| Compound | System | Theory | Remark | Potential energy change ΔE_pot from the resting slab and far-off projectile [eV] |
|---|---|---|---|---|
| dimerized Si(100) (2×1) with a single H chemisorbed on every dimer atom | one impact of a neutral 25 eV Kr atom, along the normal, straight-in line passing 1.92 Å from Si (z = −1.2 Å) and 0.14 Å from Si (z = −2.5 Å), z from the top, slab at 0 K, when the projectile feels its largest force | PBEsol on r²SCAN geometries | not checked against measurements; one trajectory, not a mean | 10.17 |
| (-111)-oriented hydroxylated monoclinic HfO2 with 2.3 terminal and 2.3 bridging OH per nm², after 4.6 per nm² of its OH were swapped for F | one impact of a neutral 25 eV Ar atom, incidence normal to the surface, impact site 0.1 Å from the uppermost Hf atom, passing 1.88 Å from F sitting 0.6 Å above the top and 0.10 Å from Hf sitting 0.4 Å below the top, target at 0 K, taken at the strongest force on the projectile | r²SCAN | not checked against measurements; one trajectory, not a mean | 20.72 |
| reconstructed adsorbate-free β-Si3N4(0001) | one impact of a neutral 25 eV Cl atom, impacting along the normal, in-plane distances 1.78 Å from N (0.8 Å below the top) and 0.46 Å from Si (1.9 Å below the top), at 0 K, when the force on the projectile peaks | RPBE on r²SCAN geometries | not checked against measurements; one trajectory, not a mean | 14.37 |